Simulation summary

TlCa2IO6 [R3] was studied in AM05, where its frequency of the lowest Γ-point optical mode (negative values denote imaginary frequencies) equals 63.85 1/cm.
Within GGA-PBEsol, Pt3ZrSi2 [P6/mmm] (keeping the ZrCo3Si2 lattice) is found to have a frequency of the lowest Γ-point optical mode (negative values denote imaginary frequencies) of -82.72 1/cm.
Bi4P2Se3 [P-3m1] was studied in r²SCAN+D3(BJ), where its frequency of the lowest Γ-point optical mode (negative values denote imaginary frequencies) equals 20.94 1/cm.
Within HSE, AuSn2 [R-3m] (+2.25% shear strain between [11-20] and [0001]) is found to have a frequency of the lowest Γ-point optical mode (negative values denote imaginary frequencies) of 99.02 1/cm.
wurtzite boron phosphide was studied in r²SCAN, where its frequency of the lowest Γ-point optical mode (negative values denote imaginary frequencies) equals 223.9 1/cm.
Within r²SCAN, GaBP2 [P-4m2] (+0.5% uniaxial strain parallel to [001]) is found to have a frequency of the lowest Γ-point optical mode (negative values denote imaginary frequencies) of 182.6 1/cm, a lattice thermal conductivity (κxx + κyy + κzz)/3 at 300 K of 80.11 W/mK, a lattice thermal conductivity perpendicular to the c axis at 300 K of 87.71 W/mK, a lattice thermal conductivity in the c direction at 300 K of 64.90 W/mK and a κl,avg (300 K, no isotope scattering) of 87.13 W/mK.
Within GGA-PBEsol, vanadium digermanide (VGe2) [P6222] is found to have a frequency of the lowest Γ-point optical mode (negative values denote imaginary frequencies) of 108.4 1/cm.
AgCuSrGeS3Se [P1] was studied in PET-OMAD-S (machine-learned potential), where its frequency of the lowest Γ-point optical mode (negative values denote imaginary frequencies) equals 37.09 1/cm.
Within optB88-vdW, Ni3VSe4 [P-43m] is found to have a frequency of the lowest Γ-point optical mode (negative values denote imaginary frequencies) of 66.10 1/cm.
Within GGA-PBEsol, sodium hexafluorotitanate (Na2TiF6) [P-31m] is found to have a frequency of the lowest Γ-point optical mode (negative values denote imaginary frequencies) of 47.72 1/cm, an average ε∞ of 2.240, a mean long-wavelength refractive index of 1.497 and a birefringence (ne − no) of 0.014. In experiments on Na2TiF6 (P321), the refractive index is 1.419 (at 589 nm, middle principal value).
Within SevenNet-l3i5 (machine-learned potential), Ga2B2AsP3 [Pm] (keeping the Al2B2AsP3 lattice) is found to have a frequency of the lowest Γ-point optical mode (negative values denote imaginary frequencies) of 84.62 1/cm.
Within LDA+SOC, MgCaAsH [P4/nmm] is found to have a frequency of the lowest Γ-point optical mode (negative values denote imaginary frequencies) of 99.48 1/cm.
Within GGA-PBEsol, HfNbC [Pmn21] is found to have a frequency of the lowest Γ-point optical mode (negative values denote imaginary frequencies) of 28.28 1/cm, an electron-phonon coupling parameter of 0.349 and an electronic mean free path at T = 300 K of 6.275 nm.
antiperovskite tetracobalt nitride (+3% biaxial (111) strain at constant perpendicular cell length) was studied in r²SCAN, where its frequency of the lowest Γ-point optical mode (negative values denote imaginary frequencies) equals 101.7 1/cm.
Mg2GeSiAs4 [I-4] was studied in PET-OMat-S (machine-learned potential), where its frequency of the lowest Γ-point optical mode (negative values denote imaginary frequencies) equals 72.35 1/cm.
Within GGA-PBEsol, RuPt5 [Cmmm] is found to have a frequency of the lowest Γ-point optical mode (negative values denote imaginary frequencies) of 102.8 1/cm.
Within MACE-MPA-0 (machine-learned potential), GaInAu2S4 [I-4] is found to have a frequency of the lowest Γ-point optical mode (negative values denote imaginary frequencies) of -29.34 1/cm.
Co3VSi4 [R3] was studied in GGA-PBEsol, where its frequency of the lowest Γ-point optical mode (negative values denote imaginary frequencies) equals 149.5 1/cm.
GaYCO [P63mc] was studied in MACE-MPA-0+D3(BJ) (machine-learned potential), where its frequency of the lowest Γ-point optical mode (negative values denote imaginary frequencies) equals 68.04 1/cm.
In5Al2P4As3 [R3m] (+2.4% biaxial strain in the (0001) plane) was studied in HSE, where its frequency of the lowest Γ-point optical mode (negative values denote imaginary frequencies) equals 31.81 1/cm.
MoW2Ru9 [P-3m1] was studied in HSE, where its frequency of the lowest Γ-point optical mode (negative values denote imaginary frequencies) equals 96.48 1/cm.
La2MgY [Fm-3m] was studied in MACE-MPA-0 (machine-learned potential), where its frequency of the lowest Γ-point optical mode (negative values denote imaginary frequencies) equals 75.62 1/cm.
Within HISS, InCoSi [P21/m] (+3% (010) biaxial strain) is found to have a frequency of the lowest Γ-point optical mode (negative values denote imaginary frequencies) of 109.6 1/cm.
Within MACE-MPA-0 (machine-learned potential), AgKCsSb [P21/m] (-2.4% (001) biaxial strain) is found to have a frequency of the lowest Γ-point optical mode (negative values denote imaginary frequencies) of 32.06 1/cm.